Within r2SCAN molecular dynamics, the recoil ejection of F from the surface of F-exchanged hydroxylated monoclinic HfO2(-111) slab with 2.3 terminal and 2.3 bridging OH nm⁻² and 3.1 F nm⁻² in place of OH (outward normal impulse on the fluorine atom, bound to the surface via 2 hafnium neighbors and recessed 0.81 Å from the highest atom, 1.31 nm² simulation cell at 0 K) (remark: not checked against measurements; it probably comes clear as an ion, and the cost of making it neutral is counted) is found to have an outward kinetic energy left to the F once it has escaped (estimated after a recoil of 7.957 eV) of 0.16 eV.
Within r2SCAN molecular dynamics, the recoil ejection of F from the surface of Si(110):H (1 H per top Si) after H → F exchange at 4.8 sites/nm² (PKA: F with 1 F–Si bond to the surface, depth from topmost atom: 0.01 Å, direction: outward normal, cell: 1.25 nm², temperature: 0 K) (remark: not checked against measurements) is found to have an outward kinetic energy left to the F once it has escaped (estimated after a recoil of 7.096 eV) of 0.13 eV and an outward kinetic energy left to the F once it has escaped (estimated after a recoil of 8.381 eV) of 1.78 eV.